LiNaAs<sub>2</sub>Se<sub>4</sub> (space group Pc) / a fit to the RPA's screening (on r²SCAN's bands) / inverse screening length 1.16 Å⁻¹
BiAgCs<sub>2</sub>Cl<sub>6</sub> double perovskite (space group Fm-3m) / a fit to the RPA's screening (on r²SCAN's bands) / inverse screening length 1.19 Å⁻¹
Cu2ZnSnS4 (space group I-4) / a fit to the RPA's screening (on r²SCAN's bands) / inverse screening length 1.26 Å⁻¹
RbLiSe (space group P4/nmm) / a fit to the RPA's screening (on r²SCAN's bands) / inverse screening length 1.16 Å⁻¹
Ti<sub>3</sub>Sr<sub>2</sub>Ba<sub>2</sub>GeO<sub>12</sub> (space group R-3m) / a fit to the RPA's screening (on r²SCAN's bands) / inverse screening length 1.44 Å⁻¹
Ga<sub>2</sub>Mg<sub>2</sub>Se<sub>2</sub>S<sub>3</sub> (space group P-3m1) / a fit to the RPA's screening (on r²SCAN's bands) / inverse screening length 1.23 Å⁻¹
Mg3ScO3N (space group P4/nmm) / a fit to the RPA's screening (on r²SCAN's bands) / inverse screening length 1.40 Å⁻¹
RbHSe (space group Pmc21) / a fit to the RPA's screening (on r²SCAN's bands) / inverse screening length 1.18 Å⁻¹
demicheleite-(Br) (BiSBr) (space group Pnma) / a fit to the RPA's screening (on r²SCAN's bands) / inverse screening length 1.21 Å⁻¹
CaPtH6 (space group F-43m) / a fit to the RPA's screening (on r²SCAN's bands) / inverse screening length 1.25 Å⁻¹
elpasolite InNaCs<sub>2</sub>Cl<sub>6</sub> / a fit to the RPA's screening (on r²SCAN's bands) / inverse screening length 1.27 Å⁻¹
Ga<sub>2</sub>BAs<sub>3</sub>O<sub>12</sub> (space group C2) / a fit to the RPA's screening (on r²SCAN's bands) / inverse screening length 1.31 Å⁻¹
Ca2SBr2 (space group P-3m1) / a fit to the RPA's screening (on r²SCAN's bands) / inverse screening length 1.24 Å⁻¹
AlBiTeO<sub>6</sub> (space group P-31c) / a fit to the RPA's screening (on r²SCAN's bands) / inverse screening length 1.37 Å⁻¹
Tl<sub>2</sub>AsF<sub>5</sub> (space group Fmm2) / a fit to the RPA's screening (on r²SCAN's bands) / inverse screening length 1.21 Å⁻¹
chalcopyrite ZnSiP<sub>2</sub> (space group I-42d) / a fit to the RPA's screening (on r²SCAN's bands) / inverse screening length 1.28 Å⁻¹
Zn<sub>4</sub>SrO<sub>5</sub> (space group Amm2) / a fit to the RPA's screening (on r²SCAN's bands) / inverse screening length 1.40 Å⁻¹
Mg<sub>3</sub>BaS<sub>4</sub> (space group Pm) / a fit to the RPA's screening (on r²SCAN's bands) / inverse screening length 1.17 Å⁻¹
CdBr<sub>2</sub>F<sub>8</sub> (space group P4/mcc) / a fit to the RPA's screening (on r²SCAN's bands) / inverse screening length 1.29 Å⁻¹
Sn<sub>3</sub>BaS<sub>4</sub> (space group R3m) / a fit to the RPA's screening (on r²SCAN's bands) / inverse screening length 1.21 Å⁻¹
Rb<sub>5</sub>BrF<sub>4</sub> (space group R-3m) / a fit to the RPA's screening (on r²SCAN's bands) / inverse screening length 1.32 Å⁻¹
BiCsS<sub>2</sub> (space group R-3m) / a fit to the RPA's screening (on r²SCAN's bands) / inverse screening length 1.19 Å⁻¹
NaI (space group P6<sub>3</sub>/mmc) / a fit to the RPA's screening (on r²SCAN's bands) / inverse screening length 1.07 Å⁻¹
HgI<sub>2</sub> (space group I-42d) / a fit to the RPA's screening (on r²SCAN's bands) / inverse screening length 1.13 Å⁻¹